DFT results

We ran PET-OMAD-S (machine-learned potential) on CdInPTe (space group #160) and found that its elastic constant C44 is 17.72 GPa, its Poisson's ratio (Hill average) is 0.316, its longitudinal speed of sound in a polycrystal is 3.807 km/s, its transverse speed of sound in a polycrystal is 1.975 km/s and its elastic Debye temperature is 213.2 K.

When HfZrRuZn (space group I4/mmm) is calculated with HISS, the elastic constant C44 is 96.39 GPa, the Poisson's ratio (Hill average) is 0.254, the longitudinal speed of sound in a polycrystal is 5.259 km/s, the transverse speed of sound in a polycrystal is 3.018 km/s and the elastic Debye temperature is 384.1 K.